When a neutral Rh vacancy in YRhAuAg [Pmmm] (32-atom cell, from the pure elements) is calculated with r2SCAN+SOC (remark: doubtful: it includes the strain energy of another functional's geometry), the energy of formation is 1.54 eV.
We ran r2SCAN+SOC on a neutral Y-on-Mg antisite in MgY4AuZn2 [R-3m] (32-atom cell, from the pure elements) (remark: doubtful: it includes the strain energy of another functional's geometry) and found that its energy of formation is 1.25 eV.
When a neutral molybdenum vacancy (V(Mo)) in orthorhombic Mo2TiGe6 [#21] (36-atom supercell, referenced to the pure elements) is calculated with LDA (remark: doubtful: it includes the strain energy of another functional's geometry), the energy of formation is 1.94 eV.
When a neutral phosphorus vacancy (V(P)) (site 2 of 4) in monoclinic Ga6P4AsSb [#6] (24-atom supercell, referenced to the pure elements) is calculated with HSE06 (remark: doubtful: it includes the strain energy of another functional's geometry), the energy of formation is 3.42 eV.
When a neutral Pd interstitial in LaY2Pd9 [P4/mmm] (24-atom cell, from the pure elements) is calculated with r2SCAN, the energy of formation is 1.52 eV.
We ran HSE06 on neutral antisite molybdenum on the tin sublattice (Mo(Sn)) in tetragonal Sn2Mo [#140] (24-atom cell, Mo-rich growth conditions) (remark: doubtful: it includes the strain energy of another functional's geometry) and found that its energy of formation is 2.56 eV.
We ran HSE06+D3(BJ) on a neutral tellurium vacancy (V(Te)) (site 3 of 4) in rhombohedral Sb4SSeTe4 [#160] (40-atom supercell, referenced to the pure elements) (remark: doubtful: it includes the strain energy of another functional's geometry) and found that its energy of formation is 2.10 eV.
When a neutral S vacancy in Cu3NbS3Se [R3m] (32-atom cell, from the pure elements) is calculated with MACE-MPA-0 (machine-learned potential), the energy of formation is 3.07 eV.